First-principles data

(110) AgCuS4SiZn surface [I-4], slab: large; the study of adsorption in HSE06+D4 (starting from r2SCAN's structures); adsorption energy of H2O by HSE06+D4 -1.15 eV